At the r2SCAN meta-GGA level, Cd substituting for Ti at the (11-21)[1-100] symmetric tilt grain boundary in hcp Ti (one Cd atom per 0.25 nm² of boundary, pulled along its normal at 0 K with the lateral lattice held, 36-site bicrystal 5.1 Å across at its narrowest with boundaries 13 Å apart) (remark: not checked against measurements; a lower structure of the boundary may exist; the cell's two boundaries interact; the boundary hardly binds this guest, so it's unlikely to reach this coverage; a lower magnetic state may have been missed; usually a few % past an instability) shows a theoretical strength σ_th (maximum normal stress in tension) of 14.6 GPa. At the DFT (PBEsol) level, CaO [Fm-3m] (in tension along [100], other stresses relaxed) (remark: the same calculation in r2SCAN missed its lab check; in r2SCAN an instability sets in before the peak) shows an ideal tensile strength (first maximum of the true stress) of 12.5 GPa.